InLaSrSiO6 (space group R3)
functional: DFT-HSE06
calculated energy gap: 5.02 eV

VBiO4 (space group P21/m)
functional: DFT-HSE06
calculated energy gap: 4.06 eV